ZnAl2Se3Te (No. 1), Ag replacing Zn, on 1 of 5 sublattice sites / DFT-HSE06 / substitution energy 1.9 eV
W5Ge4Si6 (No. 107) / DFT-PBEsol / average DOS within approximately ±0.4 eV of the Fermi level 0.189 states/eV per atom
(110)-oriented MgZn2O3 surface (No. 20), film thickness 12.9 Å / DFT-PBEsol / EA 4.8 eV
Ba3Zn2Ge4, (110) slab, film thickness ~8 Å, plane indexed on the ordered lattice / HSE12s / calculated Eg 0.0 eV
Ir3Pt (No. 139) / DFT-HSE06 / average DOS within approximately ±0.4 eV of the Fermi level 0.814 states/eV per atom
In5P2Sb3, (010) film, about 9 Å thick (on the ordered crystal's own axes), with Ga for the outermost In / DFT-HSE06 (remark: doubtful) / average DOS within approximately ±0.2 eV of the Fermi level 0.415 states/eV per atom
(11-20)-oriented CsMnVCl6 surface (No. 149), film thickness 6.3 Å / WC / EA 5.0 eV
(110)-oriented Mg5Rh4Pt surface (No. 123), film thickness 8.7 Å / DFT-r2SCAN / average DOS within approximately ±0.2 eV of the Fermi level 0.583 states/eV per atom
(001)-oriented Sr2P surface (No. 227), film thickness 9.3 Å / DFT-HSE06 / WF 2.6 eV
Ge2Sn2STe3 (No. 99) / DFT-r2SCAN / volume 28 Å^3/atom
(010)-oriented Sc5HfZn6 surface (No. 65), film thickness 14.0 Å / DFT-HSE06 / WF 3.9 eV
SrRh6GeAs3 (No. 187), neutral native Sr interstitial, 33-atom cell, chemical potentials of the pure elements / SG4 (remark: doubtful: it includes the strain energy of another functional's geometry) / defect formation energy 6.3 eV
KCrSeTe (No. 160) / SevenNet-0 (machine-learned potential) / ΔEf -0.7 eV/atom
Sc2Ti2Ge2N (No. 139) / DFT-r2SCAN / lattice parameter a 4.022 Å / unit-cell parameter c 14.22 Å / ρ 4.981 g/cc / average distance from each atom to its closest neighbor 2.325 Å / minimum interatomic distance 2.011 Å
(110)-oriented MgScHfFe surface (No. 99), film thickness 8.6 Å / DFT-HSE06 (remark: doubtful: it includes the strain energy of another functional's geometry) / surface energy 1.5 J m-2
(100)-oriented Pd2Au6Al surface (No. 12), film thickness 21.1 Å / DFT-HSE06 / calculated Eg 0.0 eV